compound; case; functional; remark; transition-state destabilization relative to the clean surface, both energies referenced to the gas (positive = less stable) [eV]
reaction Rh(acac)(cod)* → Rh(cyclo[CH2CH2CHCHCH2CHCHCH])(acac)* + H* on Rh(111) precovered with 15.9 Zn per nm²; 1.57 nm² cell, acac: acetylacetonate, cod: 1,5-cyclooctadiene; RPBE//rev-vdW-DF2; it binds differently on the clean surface; 1.59
reaction Ir(hfac)(CO)2* → Ir(CO)2* + hfac* on Ir(211) precovered with 2.2 B per nm²; 1.82 nm² cell, hfac: hexafluoroacetylacetonate; optB88-vdW//rev-vdW-DF2; "the same calculation in rev-vdW-DF2 missed its lab check on clean surfaces' barriers; DFT didn't follow the whole path; it binds differently on the clean surface"; 1.37
decomposition of NiCl2* to NiCl* + Cl* over silicon-terminated NiSi2(111) with preadsorbed nickel (15.6 atoms/nm²); 1.15 nm² of surface per periodic cell; optB88-vdW//rev-vdW-DF2; "the same calculation in rev-vdW-DF2 missed its lab check on clean surfaces' barriers; the clean surface's value is doubtful"; -0.02
dissociation of adsorbed H2O into OH* and H* on Ru(0001) bearing 1.3 2,3-dimethyl-1,3-butadiene per nm²; 1.59 nm² cell, dmbd: 2,3-dimethylbutadiene; r2SCAN+rVV10//rev-vdW-DF2; "the same calculation in rev-vdW-DF2 missed its lab check on clean surfaces' barriers; the clean surface's cell may differ in width"; -0.08